DFT results

[LAK on r2SCAN geometries] amorphous InGaZnO4, O atom (bonded to 1 In, 1 Ga and 2 Zn; 3.25 Å from the defect) at an O vacancy holding two H (charge 0; as one H on metal and a hydroxyl; the missing O was bonded to 3 In; nearest metals In at 2.0 Å, In at 2.1 Å, In at 2.3 Å, Zn at 3.0 Å and Zn at 3.2 Å) (remark: such values missed their lab check; a learned potential made the glass; it may ionize in a larger cell; includes a lasting rearrangement of the glass): C_Q (e²qQ/h) of ¹⁷O = 1.53 MHz
[r2SCAN+rVV10] α-cristobalite SiO2(101) slab with single (Q3) silanols at a coverage of 4.9 nm⁻², C atom (in C7H12HfNO; bonded to 3 H and N; one of 2 alike) of the adsorbed product of the step O-Hf(C5H5)(NMe2)2* + H2O → O-Hf(C5H5)(NMe2)(OH)* + HNMe2 (earlier: HfCp(NMe2)3 binds at O-H and loses NMe2 as HNMe2), coverage = 0.61/nm2 (remark: the product may have lower forms): shortest C–H bond length = 1.09 Å, largest bond length d(C–H) = 1.10 Å, C–N bond length = 1.46 Å, Δz above the uppermost heavy atom of the adsorbate-free surface = 2.7 Å
[r2SCAN+rVV10] a rearranged form of bare monoclinic HfO2(001), after adsorbing 8.5 HF per nm², 1.05 nm² cell (remark: a rebuilt layer, which a real surface needn't reach): N_broken (back bonds, per cell) = 2
[r2SCAN+rVV10] Si(100)-(2×1), with one H on each dimer atom, reaction Si-H* + AlMe3 → Si-AlMe2* + CH4 (ligand exchange on a hydrogen-ended surface), 1.18 nm² cell (remark: not checked against measurements): E_a (relative to the adsorbed state) = 0.90 eV, TS energy vs. separated reactants = 0.41 eV, E_a,rev (from adsorbed products) = 1.32 eV, maximum uphill energy along the full pathway through desorption, from any state to any later one = 0.90 eV